[HSE06] a vacancy of In beside an adatom of H in free-standing monolayer InSe (remark: one charge is never the lowest in HSE06 (negative U); such values missed their lab check): transition level above valence band (+1/0) = 0.09 eV, transition level below conduction band (+1/0) = 2.18 eV, transition level relative to the vacuum level (+1/0) = -6.35 eV
[r2SCAN] 4H-silicon carbide, nearest-neighbor Ti_{Si}–O_{i} pair, most stable configuration of each charge state (remark: not checked against measurements): transition level above valence band (0/-2) = 2.09 eV, pressure coefficient of the transition level's height above the valence band (0/-2) = 0 meV/GPa, pressure coefficient of the transition level's depth below the conduction band (0/-2) = 3 meV/GPa
[DD-r²SCAN] HfZrO4 (Pc), Au on Hf's site, net spin 1 μB at charge -2 and 0 μB at charge -3 (remark: it has rearranged away from the named sites): transition level above valence band (-2/-3) = 3.74 eV, transition level below conduction band (-2/-3) = 2.59 eV
[DD-RSH-CAM] ordered AlSb0.75As0.25 (#215), point defect Pd_{Al}, ordered alloy (remark: spin-orbit coupling matters here, and is left out; less sure for a partly filled d or f shell): transition level above valence band (+1/0) = 0.24 eV, transition level below conduction band (+1/0) = 1.23 eV, transition level above valence band (0/-1) = 0.63 eV, transition level below conduction band (0/-1) = 0.84 eV
[r2SCAN] α-aluminum oxide (#167), nearest-neighbor Si_{Al}–H_{i} pair, total magnetic moment 1 μB for q = +1 and 0 μB for q = 0, metastable configuration at q = 0 (remark: one charge is never the lowest (negative U); this method missed its lab check): transition level above valence band (+1/0) = 3.75 eV, transition level below conduction band (+1/0) = 3.40 eV
[r²SCAN with HSE06 band edges] cubic calcium fluoride, point defect Pb_{Ca} (remark: spin-orbit coupling matters here, and is left out; a charge may not be stable; the host's gap may be too narrow): transition level above valence band (+2/+1) = 2.56 eV, transition level below conduction band (+2/+1) = 6.88 eV, transition level above valence band (+1/0) = 2.68 eV, transition level below conduction band (+1/0) = 6.77 eV
[DD-RSH-CAM] rock-salt lead(II) selenide, point defect Mo_{i} (remark: a lower state may be missing; spin-orbit coupling matters here, and is left out; less sure for a partly filled d or f shell; this method missed its lab check): transition level above valence band (+3/+2) = 0.33 eV, transition level below conduction band (+3/+2) = 0.21 eV
[G0W0@r²SCAN + r²SCAN+rVV10 relaxation energies] ordered AlSb0.5As0.5 (#115), point defect N_{i}, ordered alloy (remark: a lower state may be missing; spin-orbit coupling matters here, and is left out; not converged with the cell's size; not checked against measurements): transition level above valence band (+1/0) = 0.45 eV
[r²SCAN+rVV10 with HSE06 band edges] AlSb (F-43m), Pd on Al's site (remark: spin-orbit coupling matters here, and is left out; less sure for a partly filled d or f shell; a charge may not be stable): transition level above valence band (-2/-3) = 1.74 eV, transition level below conduction band (-2/-3) = 0.02 eV
[r2SCAN] zinc-blende ZnS (F-43m), Na on Zn's site next to interstitial H, in its lowest form at each charge (remark: the pair may not be bound; not checked against measurements): transition level above valence band (0/-2) = 2.28 eV, pressure coefficient of the transition level's height above the valence band (0/-2) = 1 meV/GPa, pressure coefficient of the transition level's depth below the conduction band (0/-2) = 57 meV/GPa
[HSE06] monoclinic hafnia (#14), nearest-neighbor Nb_{Hf}–S_{O} pair, most stable configuration of each charge state (remark: its two charges lie on unlike sites or axes; not checked against measurements): transition level above valence band (+1/0) = 3.64 eV, pressure coefficient of the transition level's height above the valence band (+1/0) = 13 meV/GPa, pressure coefficient of the transition level's depth below the conduction band (+1/0) = -13 meV/GPa
[HSE06] LiNbO3-type lithium tantalate, point defect Co_{Li} (remark: not converged with the cell's size; less sure for a partly filled d or f shell; an unsure finite-size correction; the carriers may be the host's own; a charge may not be stable; the host's gap is unsure; this method missed its lab check): transition level above valence band (+6/+4) = 0.36 eV, transition level below conduction band (+6/+4) = 5.06 eV
[PBEsol on r²SCAN geometries] an extra Ag atom in amorphous AlN, mean over cells' lowest sites (remark: not checked against measurements; a learned potential made the glass): transition level above valence band (+1/-1) = 1.62 eV
[HSE06] wurtzite AlN (P63mc), Hf on Al's site next to Si on Al's site, in its lowest form at each charge (remark: its two charges lie on unlike sites or axes; not checked against measurements): transition level above valence band (0/-1) = 4.90 eV, pressure coefficient of the transition level's height above the valence band (0/-1) = 28 meV/GPa, pressure coefficient of the transition level's depth below the conduction band (0/-1) = 16 meV/GPa
[r²SCAN+rVV10] S on As's site in free-standing monolayer arsenene (buckled honeycomb) (remark: such values missed their lab check): transition level above valence band (+1/0) = 0.63 eV, transition level below conduction band (+1/0) = 1.29 eV, transition level relative to the vacuum level (+1/0) = -5.04 eV, transition level above valence band (0/-1) = 1.66 eV, transition level below conduction band (0/-1) = 0.26 eV, transition level relative to the vacuum level (0/-1) = -4.01 eV
[HISS] diamond cubic silicon (#227), nearest-neighbor Bi_{Si}–Si_{i} pair, total magnetic moment 1 μB for q = +2 and 0 μB for q = +1, metastable configuration at q = +1 (remark: one charge is never the lowest (negative U); it has rearranged away from the named sites; the pair isn't bound at some charges; this method missed its lab check): transition level above valence band (+2/+1) = 0.63 eV, transition level below conduction band (+2/+1) = 0.79 eV